At the r²SCAN level, CaMgSc8Cd2Zn4 (space group P2/m) shows a formation enthalpy of -0.20 eV/atom.
According to LDA, GaInB₂N₄ (space group P3m1, trigonal) has an effective mass of electrons of 0.36 m_e.